DFT results

DD-r²SCAN + one-dimensional multiphonon theory with HSE06 coupling gives a silicon monovacancy (V_{Si}) in beta-Si3N4 (space group P63/m, hexagonal) (overall spin moment 1 μB when the defect charge is -1, 0 μB when it is -2) (remark: from an extrapolated curve; other routes probably dominate; such values missed their lab check badly, and real capture can be far faster) a direct multiphonon capture cross-section at 300 K (hole capture at charge -2) of 2.5e-16 cm².
ωB97M(2) with measured sublimation enthalpies gives the reaction Ru(Me-amd)2(CO)2(g) + 5 CH3CH(CH3)OH(g) → Ru(s) + 5 CH3C(CH3)O(g) + 2 CH2CO(g) + 2 N2(g) + 6 CH4(g) (Me-amd: N,N'-dimethylacetamidinate) (remark: the same calculation in ωB97M-V missed its lab check) a reaction enthalpy at 298 K of 0.30 eV.
RPBE//r²SCAN+rVV10 gives the removal of one surface atom as SnF4(g) on F-terminated rutile SnO2(110) (terminal fluorine 4.7 nm⁻², bridging fluorine 4.7 nm⁻²) with HF then adsorbed at a coverage of 0.8 nm⁻² (cell area 1.29 nm²) (remark: not checked against measurements; an upper bound; sensitive to the slab's thickness) a removal energy (at the easiest site found, with any ligands taken from the surface) of 2.89 eV.
optB88-vdW//rev-vdW-DF2 gives the reaction MoI4(g) + 1/2 Si2H6(g) → Mo(s) + SiI4(g) + 3/2 H2(g) (remark: this method missed its lab check, putting depositions too far uphill) an electronic reaction energy of -1.53 eV, a reaction free energy with each gas at 1 bar (200 °C) of -1.89 eV, a reaction free energy with each gas at 1 bar (300 °C) of -1.95 eV and a reaction free energy with each gas at 1 bar (400 °C) of -2.02 eV.
optB88-vdW//r²SCAN+rVV10 gives the reaction O-H* + Hf(NMe2)4 → O-Hf(NMe2)3* + HNMe2 (Hf(NMe2)4 = tetrakis(dimethylamido)hafnium) at a full inhibitor layer of hexafluoroacetylacetone (enol) (bound by Hhfac + OH* → C5HO2F6* + H2O; 2.5 per nm²) on amorphous HfO2 with 6.7 OH per nm² (1.19 nm² cell) (remark: not checked against measurements; a surface atom is drawn up, over an unknown barrier; an unconfirmed saddle; one patch of a glass that a learned potential made) a transition-state energy (relative to the separated reactants) of 1.26 eV, an activation barrier (from the adsorbed state) of 2.17 eV and a shift of the transition-state energy by the inhibitor (inhibited less uninhibited surface, each at its best site) of 3.27 eV.
RPBE//rev-vdW-DF2 predicts that dissociation of adsorbed CH3NH into CH3N* and H* on Al-terminated θ-CuAl2(001) (remark: not checked against measurements) has a reaction energy (each species adsorbed separately) of -0.17 eV.
r²SCAN with half a core hole gives an O atom (neighbours Zn at 1.98 Å (which has 5 O), In at 2.08 Å (5 O), In at 2.18 Å (6 O), Zn at 2.38 Å (5 O)) in amorphous multicomponent oxide with In, Ga and Zn cations in a mole ratio of 5:1:6 (undefected host, quenched structure no. 1, broadening width 1 eV, energies corrected to reproduce the experimental peak in ZnO) (remark: such values missed their lab check; a learned potential made the glass) an onset of the O K-edge absorption (where the cross-section reaches 0.25 Mb) of 531.36 eV, a centroid of the O K-edge absorption (over 528 to 548 eV) of 538.38 eV, a peak energy of the O K-edge absorption (1st of 3 peaks) of 533.5 eV, a peak energy of the O K-edge absorption (2nd of 3 peaks) of 535.9 eV and a peak energy of the O K-edge absorption (3rd of 3 peaks) of 543.2 eV.
HSE predicts that the silicon self-interstitial (Si_{i}) in Si-I (lowest formation energy configuration for each q) has a transition level above valence band (+2/0) of 0.64 eV, a pressure coefficient of the transition level's height above the valence band (+2/0) of 0 meV/GPa and a pressure coefficient of the transition level's depth below the conduction band (+2/0) of -18 meV/GPa.
RPBE//rev-vdW-DF2 gives the reaction MoH2(cyclo[CCHCHCHCH])(Cp)* → MoH2(Cp)* + cyclo[CCHCHCHCH]* on Si-terminated tetragonal MoSi2(112) (remark: the barrier may be far too high, as the path may not begin at the reactant's lowest pose; an earlier saddle may be higher; no saddle, and the path may rise further) an energy of the proposed path's top above the adsorbed reactant of 0.92 eV.
RPBE//rev-vdW-DF2 predicts that C6H6 on CsCl-type RuSi(110) terminated by both Ru and Si (remark: the same calculation in rev-vdW-DF2 missed its lab check) has an adsorption energy (negative if bound) of 0.68 eV and a formation energy (against CH4(g) and H2(g)) of 7.68 eV.
rev-vdW-DF2 gives splitting of chemisorbed SiH2CH2CHCH2 into adsorbed SiHCH2CHCH2 and a hydrogen adatom on Si-terminated CoSi2(111) (remark: this method missed its lab check) an activation barrier from the adsorbed reactant of 0.29 eV.
r²SCAN+rVV10 gives the reaction Hf(NMe2)4 → Hf(NMe2)3* + NMe2* (Hf(NMe2)4 = tetrakis(dimethylamido)hafnium) at a full inhibitor layer of chlorotrimethylsilane (bound by SiMe3Cl → SiC3H9* + Cl*; 2.0 per nm²) on clean (110) surface of tungsten (supercell area of 1.48 nm²) (remark: not checked against measurements; a product has no bond to the surface, and might desorb; the inhibitors move aside, over an unknown barrier) a reaction energy (from the separated reactants to the adsorbed products) of -1.06 eV.
r²SCAN predicts that an O atom (bonded to 1 In, 1 Ga and 1 Zn; 2.53 Å from the defect) at an O vacancy holding two H (charge 0; as two H on metals; the missing O was bonded to 1 In, 1 Ga and 2 Zn; nearest metals Ga at 1.8 Å, Zn at 2.0 Å, In at 2.2 Å, Zn at 2.3 Å and In at 3.6 Å) in amorphous InGaZnO4 quenched at 270 K/ps (remark: not checked against measurements; a learned potential made the glass; with the core hole its sign may differ) has an initial-state O 1s binding-energy shift (relative to its element's mean in the defect-free film) of -0.51 eV and an initial-state O 1s binding-energy shift (relative to the same atom without the defect) of -0.07 eV.
HSE gives nitrogen in an interstitial position (N_{i}) in α-Al2O3 (space group R-3c, rhombohedral) (charge 0, spin 1/2, about C1 symmetry, nucleus: Al with 5 O at 1.83 to 2.08 Å and 1 N at 1.92 Å, 1.92 Å from the atom with the most spin) (remark: the isotropic part lacks core polarization) a principal ²⁷Al hyperfine value (smallest in size) of -15.8 MHz, a principal ²⁷Al hyperfine value (middle in size) of -17.9 MHz and a principal ²⁷Al hyperfine value (largest in size) of -18.0 MHz.
r²SCAN+rVV10 gives hydroxylated low-quartz SiO2(0001) with 9.7 × 10^14 cm⁻² geminal silanols, after adsorbing 4.2 × 10^14 cm⁻² HF (cell area 1.44 nm²) (remark: a rebuilt layer, which a real surface needn't reach) a mean Bader charge before the modification (surface Si bonded to 1 F of the added atoms) of 3.35 e, a mean Bader charge after the modification (surface Si bonded to 1 F of the added atoms) of 3.36 e, a mean length of the intact back bonds to O before the modification (surface Si bonded to 1 F of the added atoms) of 1.620 Å and a mean length of the intact back bonds to O after the modification (surface Si bonded to 1 F of the added atoms) of 1.610 Å.
rev-vdW-DF2 with spin-orbit coupling gives parallel-stacked bilayer MoSe2 in AbA BcB registry (out-of-plane pressure of 4 GPa, stacking labeled bottom to top, anions in uppercase) (remark: not checked against measurements) a calculated band gap of 0.85 eV.
ωB97X-D3(BJ) gives gaseous AsCl2(SH)⁻ (doublet, anion of: dichloro(sulfanyl)arsine) a zero-point energy of 0.314 eV, a lowest harmonic wavenumber of 69 cm-1 and a highest harmonic wavenumber of 2750 cm-1.
rev-vdW-DF2 predicts that the reaction Al(N(CH3)2)(MeCp)* → Al(MeCp)* + N(CH3)2* on Al/Sc-terminated Al3Sc(111) (remark: this method missed its lab check) has an activation barrier from the adsorbed reactant of 0.68 eV.
DFT-LDA gives tetragonal (P42/nmc) HfO2 with Zr on 25% of the cation sites, with the dopants filling adjacent cation planes in turn, normal to the polar phase's c axis (stress-free, Hf24Zr8O64 cell) (remark: the same calculation in r2SCAN+rVV10 missed its lab check; functionals disagree widely) a mean static permittivity (at fixed strain) of 51.0, a lowest principal static permittivity (at fixed strain) of 18.7, a middle principal static permittivity (at fixed strain) of 65.7 and a highest principal static permittivity (at fixed strain) of 68.4.
rev-vdW-DF2//r²SCAN+rVV10 gives the reaction Al* + F* + HCl(g) → AlCl* + HF(g) at a top Al atom (originally bonded to 5 F) on amorphous AlF3 (1.39 nm² cell) (remark: not checked against measurements; one site of one small amorphous model) a reaction energy of the ligand's uptake of 0.32 eV.
ωB97X-D3(BJ) gives gaseous BrF (name: bromine monofluoride) a Br-F distance of 1.756 Å.
r²SCAN predicts that oxygen in an interstitial position (O_{i}) in cubic RuAl (space group Pm-3m, cubic) (energetically preferred site, O with 2 Al and 4 Ru neighbors) has a vibrational energy ħω of O in the fixed host (lowest of three modes) of 50 meV, a vibrational energy ħω of O in the fixed host (middle of three modes) of 50 meV and a vibrational energy ħω of O in the fixed host (highest of three modes) of 77 meV.
LAK on r²SCAN geometries predicts that an O atom (bonded to 1 In, 1 Ga and 2 Zn; 3.34 Å from the defect) at interstitial H (charge +1; as a hydroxyl; nearest metals Ga at 2.4 Å, Zn at 2.5 Å, Zn at 2.6 Å, Zn at 2.8 Å and Ga at 2.9 Å) in amorphous multicomponent oxide with In, Ga and Zn cations in a mole ratio of 1:1:2 (remark: such values missed their lab check; a learned potential made the glass) has a quadrupole coupling C_Q of ¹⁷O of 2.95 MHz.
PBEsol ΔSCF on r²SCAN+rVV10 geometries predicts that a Zn atom (in C2H5Zn; bonded to C, and to 2 O of the surface) of the adsorbed product of the step O-H* + ZnEt2 → O-ZnEt* + C2H6 on hydroxylated (001) face of anatase-phase TiO2 bearing 4.7 terminal OH groups per square nanometer (0.78 nm⁻² coverage) (remark: its lab check passed, but had no case like this; the real surface's full reconstruction is left out; its calibration, in a metal, may not carry over; the product may have lower forms) has a core-level Zn 2p3/2 binding energy (from the vacuum level of the adsorbate-free surface, calibrated to one measured line) of 1027.31 eV.